Simulation summary

1. Ba2O (No. 129), (100) face, film thickness 5.1 Å: r2SCAN+SOC E_surf 0.25 J/m²
2. Fe3PdNi6 (No. 11), (001) face, film thickness 8.2 Å: DFT (PBEsol) E_surf 2.36 J/m²